First-principles data

Calculations on B19 IrW with r2SCAN yield a W 5d contribution to N(E_F) in states per eV per W atom of 0.64 and an Ir 5d contribution to N(E_F) in states per eV per Ir atom of 0.38.
Calculations on CaAuF5 in P-1 with r2SCAN with spin–orbit coupling yield a spin-orbit-induced spin splitting in the valence band of 0.00 meV, a valence-band spin-splitting strength α_v of 0.00 eV Å, a conduction-band spin splitting of 0.00 meV and a spin-splitting strength α in the conduction band of 0.00 eV Å.
With r2SCAN+rVV10, we obtain for C5H5CuIN3O in #15 a bulk/shear modulus ratio of 3.23, a longitudinal sound velocity of 3.02 km s⁻¹, a sound velocity v_T (shear mode) of 1.41 km s⁻¹, an average sound velocity of 1.59 km s⁻¹, a Debye temperature (Θ_D) of 206 K and a glass limit of κ_lat of 0.62 W m⁻¹ K⁻¹.
With r2SCAN+rVV10, we obtain for BiFrSe2 in #166 a volume of 34 A^3/atom.